Task: estimate the DD-RSH-CAM result for the F_S defect in 2H-MoS₂.
Answer: d_NN(F–Mo) at q = 0 2.13 angstrom, F off-site displacement, q = 0 0.36 angstrom, d_NN(F–Mo) at q = -1 2.12 angstrom and F off-site displacement, q = -1 0.49 angstrom